With DFT-HSE06, we obtain for a normal near-interface Si-Si bond with N introduced at the site in model 3 of the SiO2/Si(001) stack (depth in Si = 1.6 Å, relative to interface 1) (remark: one site in one model; its rebonding leaves an atom further out short of a bond; not checked against measurements) an Eb(N) at constant q = 0 (vs. free N atom, Eb > 0 means bound) of 5.60 eV and an energy required to remove N as a free atom with EF at the bottom of the Si conduction band of 6.01 eV.
Calculations on oxygen vacancy with incorporated nitrogen near the interface of amorphous HfO2 on amorphous SiO2, model 2 (a-HfO2 side of interface 1, d = 1.0 Å) with DFT-HSE06 (remark: one site in one model; not checked against measurements) yield an Eb(N) at constant q = +1 (vs. free N atom, Eb > 0 means bound) of 3.48 eV, an Eb(N) at constant q = 0 (vs. free N atom, Eb > 0 means bound) of 5.88 eV and a binding energy Eb referenced to an isolated N atom, positive for a bound state, for the Fermi level at the conduction band minimum of amorphous HfO2 of 9.42 eV.